* Ag2Al7La2Sr [C2/m], substitutional Pb impurity at the Ag site (PbAg), 1 in 6: r²SCAN lattice constant a 9.981 angstrom, b-axis length 5.760 angstrom, cell length c 9.669 angstrom, mean dopant–neighbour distance over the 6 closest atoms 2.918 angstrom, volume change per atom 1.812 %
* Cu2Se4Si [I-42m], substitutional S impurity at the Se site (SSe), 1 in 20: r²SCAN lattice constant a 5.427 angstrom, cell length c 10.42 angstrom, mean dopant–neighbour distance over the 3 closest atoms 2.208 angstrom, volume change per atom -0.752 %
* AgAu4Ga2La [R-3m]: r²SCAN lattice constant a 4.457 angstrom, cell length c 28.05 angstrom
* BaIn6Ir4 [I-42m]: r²SCAN lattice constant a 7.049 angstrom, cell length c 9.954 angstrom, mass density 10.71 g cm⁻³, average nearest-neighbor distance 2.720 angstrom, minimum distance between any two atoms 2.617 angstrom